Calculated properties

Cs3PSeS2 (Cc, No. 9) by DFT-LDA (remark: doubtful: it includes the strain energy of another functional's geometry) → total energy with respect to the Cm configuration with 67% unlike-atom pairs -1.037 meV/atom